PtCoFe6 [#166], neutral Pt vacancy, vs. pure elements, 32 atoms/cell by MACE-MPA-0 (machine-learned potential) -> defect formation energy 2.53 eV
Mg5ZnO6 [#187] by DFT-PBE -> calculated largest energy gap near the Fermi level 2.586 eV, calculated E_LUMO − E_HOMO 2.586 eV
In4GaSb5 (11-20) [#160], film thickness 4.6 Å by DFT-PBE -> VBM depth below vacuum 4.82 eV
MgCd4ZnS6 [Pm] by MACE-MPA-0 (machine-learned potential) -> G_VRH 17.47 GPa, VRH-averaged elastic modulus E 47.28 GPa, largest normal-mode wavenumber at the simulation cell's Brillouin-zone center 327.4 1/cm, isotropic Poisson ratio (VRH) 0.353, vL (polycrystal) 4.326 km s⁻¹, transverse acoustic velocity vT in polycrystalline form 2.062 km s⁻¹
L12 ZrIr3 (111), film thickness 9.2 Å by DFT (LDA) -> work function 4.76 eV
PbMgSe2 [R-3m], (11-20) surface, 4.1 Å film by WC -> conduction band minimum below the vacuum level 3.09 eV
CsKBa4As2Br4 [#44] by RPBE+D3 (remark: doubtful: it includes the strain energy of another functional's geometry) -> formation energy referenced to the P-6m2 phases of CsBa2AsBr2 and KBa2AsBr2 2.473 meV atom⁻¹
nickel monosilicide (001) [#59], film thickness 14.0 Å by DFT-r2SCAN -> electronic density of states near the Fermi level (within about 0.2 eV) 0.376 states/eV per atom